Computed values

Task: estimate the LAK with a full core hole on r²SCAN geometries result for an O atom (neighbours Ga at 1.81 Å (which has 4 O), Ga at 1.89 Å (5 O), Ga at 2.03 Å (5 O); 2.26 Å from the defect) at an O vacancy (charge +2; the missing O was bonded to 3 Ga; nearest metals Ga at 2.2 Å, Ga at 2.5 Å, Ga at 2.6 Å, Ga at 3.1 Å and Zn at 3.1 Å) in amorphous gallium zinc oxide with an atomic Ga:Zn ratio of 5:1 (remark: such values missed their lab check; a learned potential made the glass).
Answer: shift of the onset of the O K-edge absorption (relative to the same atom without the defect) -0.32 eV and shift of the centroid of the O K-edge absorption (relative to the same atom without the defect) 0.16 eV